Simulation summary

We ran LAK on r2SCAN geometries on an O atom (bonded to 2 In and 1 Zn; to 3 In and 1 Zn without the defect; 2.26 Å from the defect) at interstitial H (charge -1; as a hydroxyl; nearest metals Ga at 2.7 Å, In at 2.8 Å, In at 2.8 Å, Zn at 2.9 Å and In at 2.9 Å) in InGaZnO4 in the amorphous phase (remark: such values missed their lab check; a learned potential made the glass; it may ionize in a larger cell; metals trap two of the electrons, and in HSE06 such forms are almost never as stable as charge +1) and found that its quadrupole coupling C_Q of ¹⁷O is 4.19 MHz.
We ran ωB97M-V//ωB97X-D3(BJ) on the gas-phase dissociation ReBr⁻ → Re + Br⁻ (remark: not checked against measurements) and found that its dissociation energy at 0 K is 1.14 eV.
When CoCp(CO)2 adsorbed on fluorinated β-Ga2O3(010), with 2.9 terminal F and 8.7 bridging F per nm² (non-dissociative adsorption, θ = 0.73 nm⁻²) is calculated with HSE06-D3//r2SCAN+rVV10 (remark: not checked against measurements; the surface is metastable, as it has a lower form; a bond of the surface opens), the adsorption energy (negative if bound) is -1.67 eV.
When NH2NH adsorbed on the (0001) face of ruthenium with an existing adlayer of 2.5 acac/nm² (1.59 nm² cell, acac: acetylacetonate) is calculated with r2SCAN+rVV10//rev-vdW-DF2 (remark: the same calculation in rev-vdW-DF2 missed its lab check on clean surfaces; the clean surface's cell may differ in width), the change in adsorption energy from the clean surface (positive if weaker) is 0.71 eV.